DFT results

PET-OMat-S (machine-learned potential) predicts that TiTaSi4 (Amm2, No. 38) has a formation energy per atom of -0.44 eV/atom. PET-OMat-S (machine-learned potential) gives NaBiSe2 (R3m, No. 160) a formation energy per atom of -0.57 eV/atom. SevenNet-0 (machine-learned potential) predicts that ordered Sc0.8Al0.2N (C2/m, No. 12) has a formation energy per atom of -1.77 eV/atom. PET-OMat-S (machine-learned potential) gives Fe2Co2PtNi7 (Pmm2, No. 25) a formation energy per atom of -0.07 eV/atom. r2SCAN+SOC predicts that TaNbN2 (P-6m2) has a formation energy per atom of -1.33 eV/atom. PET-OMAD-S (machine-learned potential) gives Ta2NbC3 (P-3m1, No. 164) a formation energy per atom of -0.67 eV/atom. SevenNet-0 (machine-learned potential) gives TaCrN2 (P-6) a formation energy per atom of -0.59 eV/atom. PBE+D3(BJ) predicts that a sheet of WMoTe4 (Pm) (1 layer) has a formation energy per atom of -0.04 eV/atom. GGA-PBE predicts that Li2CaSi (P4/mmm, No. 123) has a formation energy per atom of 0.00 eV/atom. GGA-PBE gives ordered In0.25Ga0.75As0.5Sb0.5 (Fmm2, No. 42) a formation energy per atom of -0.20 eV/atom. PBE+D3(BJ) predicts that an isolated sheet of BiSb3Te6 (Pm, No. 6) (number of layers: 1) has a formation energy per atom of -0.06 eV/atom. GGA-PBEsol gives AgCuGa2O4 (P-6m2, No. 187) a formation energy per atom of -1.37 eV/atom.